compound	space group	system	theory	remark	result
ordered ZnS0.5Se0.5	No. 115	-	PET-OMat-S (machine-learned potential)	-	energy relative to the P3m1 structure -4.63 meV/atom
SnPb2S2Te	No. 71	-1.5% biaxial strain in the (001) plane	LDA	-	energy relative to the unstrained cell 4.171 meV/atom; mean in-plane stress, positive in tension -1.717 GPa
TiWZr2Si4	No. 6	-0.8% uniaxial strain along [100]	SevenNet-l3i5 (machine-learned potential)	-	energy relative to the unstrained cell 0.715 meV/atom; uniaxial stress, positive in tension -1.795 GPa
Pb3Ti2SnO9	Cm	-	PBEsol	-	volume 12.8 Å³/atom
Na3InF6	Fm-3m	-	r²SCAN	-	density 3.333 g/cm³; mean distance to the nearest neighbour 2.249 Å; lattice constant a 8.403 Å; mean distance from the In site to its 6 nearest neighbours 2.058 Å
LaYAl2O6	R32	-	PBEsol	doubtful: it includes the strain energy of another functional's geometry	formation energy -3.37 eV/atom
Se	No. 152	-3% biaxial strain in the (0001) plane	PBEsol+D3(BJ)	-	lowest optical phonon at the zone centre (negative if imaginary) 134.7 cm⁻¹
Zn6CdSe3Te4	No. 160	-	r²SCAN	-	hole mass (harmonic mean over directions) 0.338 m_e